t-ZrO2 (space group P42/nmc) co-doped with 6.25% Al and 6.25% Gd on cation sites plus 3.12% compensating V_O per O site (relaxed lattice parameters and positions (zero stress), one Zr28Al2Gd2O62 SQS, no configurational averaging) was studied in r²SCAN+rVV10 (remark: not checked against measurements), where its average high-frequency dielectric constant ε∞ equals 4.93.
the P21/c monoclinic phase of HfO2 with N dopants at 3.12% of anion sites and charge-neutralizing O vacancies at 1.56% of sites (σ = 0, Hf32O61N2 supercell) was studied in DFT (LDA) (remark: not checked against measurements), where its average high-frequency dielectric constant ε∞ equals 5.06.
tetragonal (P42/nmc) HfO2:Sc with Sc at a cation-site fraction of 6.25% and compensating V_O at an O-site fraction of 1.56% (-1% biaxial strain relative to the polar phase's (001) plane, lowest-energy orientation for this phase, one Hf30Sc2O63 SQS cell) was studied in DFT-PBEsol (remark: not checked against measurements), where its average high-frequency dielectric constant ε∞ equals 5.16.
Within DFT (LDA), tetragonal (P42/nmc) HfO2 with Al on 6.25% of the cation sites and compensating vacancies on 1.56% of the O sites, with the dopants filling adjacent cation planes in turn, normal to the polar phase's b axis (stress-free, Hf30Al2O63 cell) (remark: not checked against measurements; the cell is held, and may deform if free) is found to have an average high-frequency dielectric constant ε∞ of 5.09.
polar orthorhombic (Pca21) Hf0.5Zr0.5O2 with Y on 3.12% of the cation sites, Sc on 3.12% of the cation sites and compensating vacancies on 1.56% of the O sites (stress-free, one quasi-random Hf15Zr15YScO63 cell) was studied in DFT-r2SCAN (remark: not checked against measurements), where its average high-frequency dielectric constant ε∞ equals 4.81.
tetragonal P42/nmc Hf0.5Zr0.5O2 with Ce substituting 6.25% of the cations (relaxed lattice parameters and positions (zero stress), one Hf15Zr15Ce2O64 SQS, no configurational averaging) was studied in DFT-r2SCAN (remark: not checked against measurements), where its average high-frequency dielectric constant ε∞ equals 5.05.
Within DFT-HSE06, Sr/Mo co-doped tetragonal ZrO2 (P42/nmc) with 3.12% Sr and 3.12% Mo on the cation sites (relaxed lattice parameters and positions (zero stress), one Zr30SrMoO64 SQS, no configurational averaging) (remark: not checked against measurements) is found to have an average high-frequency dielectric constant ε∞ of 4.71.
tetragonal (P42/nmc) Hf0.5Zr0.5O2 with Ti on 6.25% of the cation sites (clamped to the polar phase's (111) plane at -1% biaxial strain, in its own lowest orientation, one quasi-random Hf15Zr15Ti2O64 cell) was studied in DFT-PBEsol (remark: not checked against measurements; the tetragonal cell is distorted, and is tetragonal only on average), where its average high-frequency dielectric constant ε∞ equals 5.37.
monoclinic ZrO2, space group P21/c, doped with silver (6.25% of cation sites) and containing 4.69% compensating oxygen vacancies (relaxed lattice parameters and positions (zero stress), one Zr30Ag2O61 SQS, no configurational averaging) was studied in DFT-r2SCAN (remark: not checked against measurements), where its average high-frequency dielectric constant ε∞ equals 4.83.
Within DFT-r2SCAN, tetragonal (P42/nmc) ZrO2 with uncompensated vacancies on 1.56% of the O sites (clamped to the polar phase's (111) plane at 0% biaxial strain, in its own lowest orientation, Zr32O63 cell) (remark: not checked against measurements) is found to have an average high-frequency dielectric constant ε∞ of 5.27.
Within DFT-r2SCAN, monoclinic ZrO2 of space group P21/c doped with Nb at a 12.5% cation-site fraction and N at a 6.25% anion-site fraction (relaxed lattice parameters and positions (zero stress), one Zr28Nb4O60N4 SQS, no configurational averaging) (remark: not checked against measurements) is found to have an average high-frequency dielectric constant ε∞ of 5.29.
polar orthorhombic (Pca21) HfO2 with Sc on 6.25% of the cation sites and Nb on 6.25% of the cation sites (stress-free, one quasi-random Hf28Sc2Nb2O64 cell) was studied in DFT (LDA) (remark: not checked against measurements), where its average high-frequency dielectric constant ε∞ equals 5.30.
Al/Nb co-doped tetragonal HfO2 (P42/nmc) with 6.25% Al and 6.25% Nb on the cation sites (+2% biaxial strain relative to the polar phase's (001) plane, lowest-energy orientation for this phase, one Hf28Al2Nb2O64 SQS cell) was studied in DFT-r2SCAN (remark: not checked against measurements; the tetragonal cell is distorted, and is tetragonal only on average), where its average high-frequency dielectric constant ε∞ equals 4.59.
tetragonal (P42/nmc) Hf0.5Zr0.5O2:Cr with Cr at a cation-site fraction of 12.5% and compensating V_O at an O-site fraction of 3.12% (relaxed lattice parameters and positions (zero stress), one Hf14Zr14Cr4O62 SQS, no configurational averaging) was studied in DFT-HSE06 (remark: not checked against measurements; the tetragonal cell is distorted, and is tetragonal only on average), where its average high-frequency dielectric constant ε∞ equals 4.60.
Within DFT-r2SCAN, monoclinic HfO2, space group P21/c, doped with aluminum (12.5% of cation sites) and containing 3.12% compensating oxygen vacancies (relaxed lattice parameters and positions (zero stress), one Hf28Al4O62 SQS, no configurational averaging) (remark: not checked against measurements) is found to have an average high-frequency dielectric constant ε∞ of 4.40.
Within DFT (LDA), Sc/Ta co-doped tetragonal Hf0.5Zr0.5O2 (P42/nmc) with 3.12% Sc and 3.12% Ta on the cation sites (relaxed lattice parameters and positions (zero stress), one Hf15Zr15ScTaO64 SQS, no configurational averaging) (remark: not checked against measurements) is found to have an average high-frequency dielectric constant ε∞ of 5.43.